First-principles data

Compound; Space group; System; Theory; Remark; Result
2H-MoSe2 (space group P63/mmc) doped with 2.0×10²¹ cm⁻³ chlorine occupying 6.25% of the selenium sites; -; bulk layered crystal, periodic array of neutral dopants, at the undoped r2SCAN+rVV10 lattice, a competing form, site symmetry m; r2SCAN+rVV10; not checked against measurements; "energy relative to the preferred configuration with 3m site symmetry 0.01 eV; average bond length around Cl 2.565 Å; shortest bond length around Cl 2.499 Å; max. Cl NN distance 2.696 Å; displacement of the Cl atom from its ideal lattice site 0.11 Å; total magnetization per dopant atom 0.96 μ_B"
low-cristobalite SiO2(101) (single-silanol coverage: 4.9 nm⁻²); -; band of the symmetric N-C stretch of CH3 bonded to N (3 modes per cell) at the reacting site after the step O-H* + HfCp(NMe2)3 → O-Hf(NMe2)3* + CpH, 1.6 nm² cell; r2SCAN+rVV10; the product may have lower forms; "average length of the stretching bonds 1.457 Å; Cartesian harmonic force constant k coupling the two atoms along their bond 19.5 eV/Å²; participation of the named motion in the band 65 %"
bare monoclinic HfO2(-111); -; ordered monolayer of the phosphonic acid C6H2F5O3P (R-PO(OH)2 → RPO3H* + H*, R = pentafluorophenyl, H* on a surface anion); BEEF-vdW on rev-vdW-DF2 geometries; "this kind of calculation missed its lab check; at one density or more, protons moved, so the layer isn't quite the equation's product"; optimal packing density in terms of energy per molecule, comparing 2.29 and 3.44 2.29 molecules/nm²
HCHO* dissociation into HCO* + H* on the Ru(0001) surface at an acac coverage of 2.5 nm⁻²; -; 1.59 nm² cell, acac: acetylacetonate; optB88-vdW//rev-vdW-DF2; "the same calculation in rev-vdW-DF2 missed its lab check on clean surfaces' barriers; any barrier to entering the layer is left out"; transition-state energy relative to the gas-phase reactant -0.79 eV
BaF2(111) facet; -; reaction Ba* + 2 F* + PMe3(g) → Ba vacancy + BaF2(PMe3)(g) at a top Ba atom (originally bonded to 7 F), 1.48 nm² cell; rev-vdW-DF2//r2SCAN+rVV10; not checked against measurements; energy of the overall reaction per atom removed 4.92 eV
gas-phase dissociative ionization e⁻ + Pt(CO)3(py) → Pt(CO)2(py)⁺ + CO + 2 e⁻; -; py: pyridine; B2GP-PLYP-D3(BJ)//ωB97X-D3(BJ); not checked against measurements; thermodynamic threshold energy at 0 K 7.89 eV
hydroxylated bixbyite Y2O3(111), with 3.1 bridging OH per nm²; -; "Cl atom (in ClMoO2; bonded to Mo, and to Y of the surface) of reacted MoO2Cl2 (split into ClMoO2 (on O and Y) and Cl (on Y)), coverage 0.52 per nm²"; r2SCAN+rVV10; other products may be lower; "Cl–Mo bond length 2.44 Å; Cl–Y(surf) bond length 2.91 Å; perpendicular height above the outermost heavy atom of the adsorbate-free substrate 1.7 Å"
SiH3SiHSiH3 adsorbed on the Si-terminated (10-12) face of NbSi2 after preadsorption of 7.8 CH3 species per nm²; -; 1.53 nm² cell; rev-vdW-DF2; "the surface itself rearranges; the layer rearranges into a higher form than its reference, and a lower one may exist; an adsorbed state may be short-lived; may include a further rebuilding of the surface"; "q_Bader(ads) -0.43 e; change in work function due to adsorption 0.44 eV; upper end of the adsorbate's harmonic vibrational spectrum 2138 cm^-1"
amorphous indium-zinc oxide (1:5 In:Zn); -; "O atom (neighbours Zn at 1.94 Å (which has 3 O), Zn at 2.00 Å (4 O), Zn at 2.00 Å (4 O), Zn at 2.09 Å (4 O); 2.35 Å from the defect) at an O vacancy (charge +2; the missing O was bonded to 4 Zn; nearest metals Zn at 2.0 Å, Zn at 2.4 Å, Zn at 2.4 Å, Zn at 2.5 Å and Zn at 3.2 Å), 1 eV broadening, energy scale calibrated to ZnO's measured peak"; r2SCAN with half a core hole; "not checked against measurements; a learned potential made the glass; includes a lasting rearrangement of the glass"; "O K-edge XAS peak cross-section (1st of 3 peaks) 1.07 Mb; oxygen K-edge photoabsorption cross section at peak 2 of 3 0.99 Mb; O K-edge absorption cross section at the 3rd of 3 peaks 0.52 Mb"
amorphous indium-gallium oxide (1:5 In:Ga); -; "Ga atom (bonded to 4 O; to 5 O without the defect; 3.46 Å from the defect) at an O vacancy with one H 3.0 Å away (charge -1; as H on metal; the missing O was bonded to 3 Ga; the metals nearest to the vacant site are Ga at 1.4 Å, Ga at 1.7 Å, Ga at 2.2 Å, Ga at 3.5 Å and Ga at 3.5 Å)"; r2SCAN; "not checked against measurements; a learned potential made the glass; metals trap two of the electrons, and in HSE06 such forms are almost never as stable as charge +1; includes a lasting rearrangement of the glass; without the cell's charged background, about 0.2 eV higher per unit of positive charge; with the core hole its sign may differ"; "Ga 1s binding energy shift without final-state effects, relative to the Ga average in the defect-free film 0.75 eV; initial-state Ga 1s core-level shift (CLS) from the same atom's binding energy in the pristine structure 0.48 eV"
the first transition state in the aqueous cleavage of the Si-Ge bond of Si(OH)3-GeH3 (a cluster model of SiGe) by OH⁻ with N(CH3)4⁺; -; "3 further explicit waters, etchant at 1 mol/L, its parts already together, associative path; at this point: Si-O forms"; ωB97M-V/SMD//B3LYP-D4; -; "Wiberg bond order between the central Si and the leaving Ge 0.86; IAO charge on the central Si atom 1.56 e; q_IAO(leaving Ge) 0.10 e; Si-O Wiberg bond order (forming bond) 0.19"
β-Si3N4(0001) with 6.0 NH2 and 6.0 NH per nm²; -; "reaction N-Zr(C5H5)(NH2)(NMe2)* + NH3 → N-Zr(C5H5)(NH2)2* + HNMe2 (co-reactant's ligand exchange; following N-H* + ZrCp(NMe2)3 → N-Zr(C5H5)(NMe2)2* + HNMe2 and then N-Zr(C5H5)(NMe2)2* + NH3 → N-Zr(C5H5)(NH2)(NMe2)* + HNMe2; the grafted Zr is bonded to one NH of the surface), 1.50 nm² cell"; transition-state theory on HSE06-D3(BJ)//r2SCAN+rVV10; r2SCAN+rVV10 missed its lab check on barriers; "base-10 logarithm of the forward reaction rate constant (s⁻¹) from the adsorbed complex at 300 °C 4.3; base-10 logarithm of the forward reaction rate constant (s⁻¹) from the adsorbed complex at 400 °C 5.5"
Mo-substituted ZnO (P63mc, Zn-site dopant fraction 6.25%, dopant concentration 2.6×10²¹ cm⁻³); -; periodic array of neutral dopants, at the undoped r2SCAN lattice, site symmetry m, no spin-orbit coupling; LAK on r2SCAN geometries; "not checked against measurements; another form is close in energy, and other methods may prefer it"; "mean energy of the second-lowest majority-spin Mo d level in the conduction band relative to the VBM 3.91 eV; second-lowest majority-spin Mo d conduction-band level bottom above the VBM 3.46 eV; top of the second-lowest spin-majority Mo d sub-band lying in the conduction band relative to the valence band maximum 5.32 eV; occupation of the second-lowest majority-spin Mo d level in the CB 0.0 %; Mo-projected weight of the second-lowest majority-spin Mo d level within the conduction band 55 %"
zinc-blende BP; F-43m; Sb on B's site, charge +2; HSE06 (partly with r2SCAN force constants) + T-matrix; "not checked against measurements; from a small supercell, whose images affect the defect strongly"; f_res,min from the phonon scattering phase shifts, sharp or broad resonance 3.9 THz
aqueous [Sb(C2H3O2)(OH)5]⁻; -; "octahedral, singlet, ligand bound by 1 carboxyl O; ligand, in any protonation state: acetate"; ωB97M-V/SMD//B3LYP-D4 with no outer waters; -; "E_HOMO -10.350 eV; lowest virtual orbital energy ε_L (possibly a diffuse state) 0.414 eV; continuum solvation free energy ΔG_solv -292.6 kJ mol⁻¹; electric dipole moment with respect to the center of mass 8.93 D"
bare (111)-oriented platinum surface; -; "O atom (in CH2O; bonded to C, and to 2 Pt of the surface) of the adsorbed product of the step OMe* → H2C=O* + H* (earlier: OMe is adsorbed alone), coverage 0.94 per nm²"; RPBE ΔSCF on r2SCAN+rVV10 geometries; "the program warned about the relaxation's electronic state; the product may have lower forms"; BE(O 1s) relative to the Fermi edge with single-line experimental calibration 530.35 eV